Simulation summary

Within r2SCAN+U+rVV10, the (100) surface plane of W6PCl17 (C2) (terminated by Cl over 3 Cl) is found to have a computed surface band gap of 1.18 eV.
Within r2SCAN with HSE06 band edges, substitutional Cu on the Zn site in 6H-zinc(II) sulfide (on the 2b lattice site, (x, y, z) = (1/3, 2/3, 0.83)) (remark: further charges may be stable) is found to have a ZPL energy for electron capture by the 0 charge state of 2.23 eV, a relaxation energy for electron capture in charge state 0 of 0.23 eV, a ⟨ħω⟩ (e⁻ capture, initial q = 0) of 32 meV, a Huang–Rhys factor (lower bound) for electron capture in the 0 charge state of 7.2, a classical CC-diagram barrier to nonradiative electron trapping by a defect of charge 0 of 4.31 eV and a vertical emission energy for radiative electron capture by the 0 state of 2.00 eV.
Within r2SCAN+rVV10, the (110) surface plane of cesium silver antimony chloride double perovskite (terminated by half a layer of Cl over Cs2AgSbCl2) is found to have a vertical relaxation of surface chlorine (negative towards the centre of the slab) of 0.00 Å.
Within DFT (r2SCAN), a random mixed crystal of Fe0.767Ni0.233Al (Pm-3m) (remark: The cell didn't keep the structure that is given, since it was strained by 5%, so its values are those of a distorted form) is found to have a heat of mixing of 0.2 meV/atom, a symmetric Margules parameter W of 0.002 eV per shared site, a density of 5.64 g cm⁻³ and a (V − V_Vegard)/V_Vegard of -0.9 %.